First-principles data

Task: estimate the r2SCAN, with faces that a learned potential relaxed and DFT didn't result for rhombohedral Hg2Zr5N4 in R-3m.
Answer: formation energy of a 5 nm nanoparticle from MLIP-relaxed slabs (no DFT relaxation) -1.248 eV atom⁻¹